Computed values

When thermal Ir ALD on Ir(111) using (MeCp)Ir(CHD) followed by N<sub>2</sub>H<sub>4</sub> (doses: 10 Pa for 2 s then 100 Pa for 10 s, with 5 s purges, chd: 1,3-cyclohexadiene) is calculated with a mean-field microkinetic model on optB88-vdW//rev-vdW-DF2 (worse than guessing on published processes) (remark: this model missed its lab check; the model has no sink for the precursor's carbon, so any that stays limits growth; self-limited growth, with solid C favoured), the net Ir growth per cycle (400 °C) is 2.1 atoms/nm².